DFT results

The band of the bend of OH bonded to three Y (the higher in wavenumber of 2 such; one mode per cell) at the reacting site before the step O-H* + SiMe3(NMe2) → O-SiMe3* + HNMe2 on hydroxylated bixbyite Y2O3(111) surface with 3.1 bridging OH/nm² (1.9 nm² cell) was studied in rev-vdW-DF2 (remark: such values missed their lab check in r2SCAN+rVV10), where its harmonic vibrational wavenumber ν̃ equals 569 1/cm.
Within rev-vdW-DF2, the band of the O-H stretch of weakly hydrogen-bonded OH bonded to Si (the lower in wavenumber of 2 such; one mode per cell) at the reacting site before the step O-HfI3* + H2S → O-HfI2(SH)* + HI (earlier: HfI4 binds at O-H and loses I as HI) on α-cristobalite SiO2(101) with 4.9 single silanols per nm² (1.6 nm² cell) (remark: such values missed their lab check in r2SCAN+rVV10) is found to have a harmonic vibrational wavenumber ν̃ of 3459 1/cm.